Calculated properties

With HSE06, we obtain for orthorhombic TaW3Cu2 (Cmmm) a density of states within about 0.2 eV of the Fermi level of 0.549 states/eV per atom, a shear modulus (Hill average) of 77.20 GPa, a Young's modulus (Hill average) of 207.4 GPa, a Poisson's ratio (Hill average) of 0.343, a longitudinal speed of sound in a polycrystal of 4.523 km/s and a transverse speed of sound in a polycrystal of 2.209 km/s.
Calculations on monoclinic La4SnPTe2 (P2/m) with PBEsol yield a volume of 31.6 Å³/atom.